First-principles data

At the DFT-HSE06 level, MnCo2In in Fm-3m (on the lattice of MnCo2Al) shows a magnetization M of 1.9 Bohr magnetons per atom.

According to DFT-r2SCAN, Fe3N in No. 182 (FM configuration) has a magnetization M of 1.9 Bohr magnetons per atom. As measured, Fe3N (ε, P6322) has a saturation moment per atom of 1.49 μB (298 K).

According to PBEsol+SOC, Fe3Al2Si in No. 164 has a magnetization M of 0.2 Bohr magnetons per atom.

At the PBEsol+SOC level, LiCoCl3 in No. 36 (antiferromagnetic order between adjacent (001) planes) shows a magnetization M of 0.0 Bohr magnetons per atom.

At the DFT-r2SCAN level, CdCoF5 in No. 71 (sheared by +1.2% between the [010] and [001] axes) (remark: doubtful: two programs disagree under PBEsol) shows a magnetization M of 0.6 Bohr magnetons per atom.

At the DFT-PBEsol level, GeNi6Ga in P4/mmm shows a magnetization M of 0.1 Bohr magnetons per atom.

At the mTASK level, Co2PdNi2 in No. 12 shows a magnetization M of 1.2 Bohr magnetons per atom.

At the HISS level, FeCoSi in No. 62 (-1.2% isotropic strain within the (010) plane) shows a magnetization M of 1.2 Bohr magnetons per atom.